Computed values

| Formula | Space group | Method | net magnetization [Bohr magnetons per atom] |
|---|---|---|---|
| Cr3B4 | Immm | DFT-PBE | 0.00 |
| rhombohedral EuScS2 | R-3m | DFT-r2SCAN | 0.00 |